- WTe₂/MoSeS vdW heterojunction: r²SCAN+rVV10 with HSE06 band edges (remark: this method failed a lab check: barrier for holes) VBM of the bottom layer relative to the top layer -1.49 eV
- KNbO₃/Ba₀.₅Sr₀.₅Hf₀.₂₅Ti₀.₇₅O₃ on a (001) KNbO₃ substrate: a dielectric-dependent hybrid + SOC VBM of the first layer relative to the second layer -0.0628 eV, theoretical energy gap of the first layer 2.89 eV, theoretical energy gap of the second layer 3.50 eV
- orthorhombic Pd₃Te₂(110)/cubic CeO₂(111) stack: r²SCAN+rVV10 shortest interatomic distance across the interface 2.21 Å, dipole-induced potential shift at the interface 0.425 eV
- orthorhombic Ti₃B₄(001) on rhombohedral NaHF₂(011̄2): r²SCAN+rVV10 with HSE06 band edges (remark: this method failed a lab check: a barrier's change between two metals on one substrate) n-SBH 0.393 eV, p-SBH 9.02 eV
- P4/nmm ThOS(001) on Pm-3m SrTiO3(100): r²SCAN+rVV10 separation work 0.806 J/m^2, shortest interatomic distance across the interface 2.64 Å, dipole-induced potential shift at the interface -0.723 eV
- cubic MgSc₂S₄(100)/cubic SrTiO₃(100) stack: r²SCAN+rVV10 separation work 1.17 J/m^2, shortest interatomic distance across the interface 2.14 Å, dipole-induced potential shift at the interface 1.97 eV
- C2/m TaAs2(100) on P21/c Ba2Bi2O5(10-1): r²SCAN+rVV10 shortest interatomic distance across the interface 1.82 Å, dipole-induced potential shift at the interface 2.23 eV
- Cu on amorphous HfSiO4: r²SCAN with HSE06 band edges (remark: a learned potential made the glass; doubtful) p-SBH 4.29 eV